{"formula": "silicon dangling bond back-bonded to three oxygen atoms near the interface of SiO2 with Si(110)", "case": "4.3 Å into the amorphous SiO2 from interface 2, total charge 0, reaction: Si-H + HF → Si-F + H2", "xc": "RPBE", "remark": "one path at one site in one model; the reactants have a lower arrangement; not checked against measurements", "energy of the initial state with respect to a lone neutral passivated site and a free HF molecule [eV]": 0.58}
{"formula": "α-cristobalite SiO2(101) with 4.9 single silanols per nm²", "case": "etch step (*O)3Si(OH) + HF(g) + H2O(g) → (*O)3SiF + H2O(g) + H2O(g) (HF replacing OH, with H2O as the proton's relay), 1.63 nm² cell", "xc": "RPBE//r2SCAN+rVV10", "remark": "r2SCAN+rVV10 missed its lab check on barriers; a lower path may exist", "forward activation barrier starting from the adsorbed reactant [eV]": 1.11, "TS energy relative to separated reactants [eV]": 0.40, "reverse activation barrier relative to the adsorbed products [eV]": 1.36, "overall energy barrier, desorption included (largest energy rise from any state to any later state) [eV]": 1.11}
{"formula": "amorphous In-Ga-Zn oxide (In:Ga:Zn = 1:3:6)", "case": "O atom (bonded to 1 Ga and 2 Zn; 3.07 Å from the defect) at interstitial H (charge -1; as H on metal; nearest metals Zn at 1.6 Å, Zn at 1.7 Å, Zn at 2.8 Å, Zn at 2.8 Å and Ga at 2.9 Å)", "xc": "DFT (r2SCAN)", "remark": "not checked against measurements; a learned potential made the glass; usually not the lowest form at this charge; includes a lasting rearrangement of the glass; without the cell's charged background, about 0.2 eV higher per unit of positive charge; with the core hole its sign may differ", "initial-state ΔBE(O 1s) vs. the O mean in the defect-free film [eV]": -0.21, "initial-state chemical shift of the O 1s XPS binding energy from the same atom's defect-free value [eV]": -0.01}
{"formula": "thermal ALD of HfSi on Si-terminated HfSi(210) (axes b < c < a) from HfCp2Cl2, then SiHCl3, then H2", "case": "doses: 10 Pa for 2 s then 100 Pa for 10 s then 100 Pa for 10 s, with 5 s purges", "xc": "a mean-field microkinetic model on rev-vdW-DF2 (worse than guessing on published processes)", "remark": "this model missed its lab check; the model has no sink for the precursor's carbon, so any that stays limits growth; some by-products' volatility is assumed; no growth of HfSi; that may be false, as this functional puts deposition too far uphill", "net number of Hf atoms deposited per unit area per cycle at 100 °C [atoms/nm²]": 0.00, "net number of Si atoms deposited per unit area per cycle at 100 °C [atoms/nm²]": 0.0070, "net number of Hf atoms deposited per unit area per cycle at 400 °C [atoms/nm²]": 0.00, "net number of Si atoms deposited per unit area per cycle at 400 °C [atoms/nm²]": 0.00}
{"formula": "In-Ga-Zn oxide (amorphous, 2:1:2 metal atomic ratio)", "case": "In atom (bonded to 5 O at 2.04 to 2.12 Å), pristine structure from quench run 6", "xc": "LAK on r2SCAN geometries", "remark": "such values missed their lab check, which had only other elements; a learned potential made the glass", "C_Q (e²qQ/h) of ¹¹⁵In [MHz]": 231}
{"formula": "C_Hf near the a-HfO2/a-InGaZn4O7 interface", "case": "z = 1.2 Å into a-HfO2 (z = 0 at interface 1), bonding neighbors: 5 O", "xc": "hybrid DFT (HSE06)", "remark": "one site in one model", "total spin magnetization in charge state +2 [μ_B]": 0.00, "nearest-neighbour distance of the C atom (C–O), q = +2 [Å]": 1.255, "IAO-based partial atomic charge on C at total charge +2 [e]": 0.75}
{"formula": "wurtzite CdSe (P6₃mc) in which In replaces 6.25% of the Cd atoms, a dopant density of 1.1×10²¹ cm⁻³", "case": "ordered neutral dopants, r2SCAN+rVV10 lattice parameters of the pristine host, spin-orbit coupling neglected", "xc": "HSE06 on r2SCAN geometries", "remark": "this method missed its lab check", "optical effective mass for E ∥ c (pure host, rigid bands, equal electron count) [mₑ]": 0.422, "m*_opt ⊥ c (undoped host, rigid bands, same n) [mₑ]": 0.454}
{"formula": "otherwise H-covered Si(001)-2×1", "case": "band of the symmetric Si-H stretch of SiH3 bonded to Ge (one mode per cell) at the reacting site after the step SiH3Cl(g) → SiH3* + Cl* (at neighbouring atoms of two dimers in one row (bare Ge and bare Ge)), 2.4 nm² cell", "xc": "r2SCAN+rVV10", "remark": "not checked against measurements; the product may have lower forms", "integrated IR absorption intensity per cell, polarised along the surface normal [km/mol]": 20}